DFT results

## tetragonal NaBa$_4$Al$_2$B$_8$O$_{18}$Cl$_3$ in P4$_2$nm, tetragonal
r2SCAN meta-GGA results
computed bandgap energy: 5.29 eV